First-principles data

At the r²SCAN+DMFT at 600 K with a fixed double counting level, Fe2Co2Al (R-3m) shows a DMFT luminous transmittance of a 10 nm thick metallic film of 22 %, a PM-phase bandgap E_g in the DMFT calculation of optical spectra of 0.0 eV, a ratio of DMFT to DFT optical spectral weight up to 0.5 eV of 56 %, an absorption coefficient at a wavelength of 5000 nm from dynamical mean-field theory of 27.5 per μm, a DMFT-calculated reflectivity R at λ = 5000 nm of 83 % and a DMFT solar absorptance of a flat surface of 36 %.
According to r²SCAN's bands fitted to HSE06's (with spin-orbit coupling), half-Heusler ScNiSb (temperature: 600, bands: hse06, doping: 19) has a HSE06+SOC band gap of the bands used (negative for band overlap) of 0.35 eV.
According to derived from AMSET without the carriers' screening of phonons (r²SCAN's bands fitted to HSE06's, with spin-orbit coupling), and from the phonons' Boltzmann equation (r²SCAN+rVV10), SiSe (Cmc21) has a p-type zT_max at 600 K with κ_lat extrapolated from 300 K of 0.109.
At the HSE06 with spin-orbit coupling, on the junction's k-mesh level, beta-AgGaO2 shows a calculated bandgap of the junction crystal including SOC of 1.77 eV.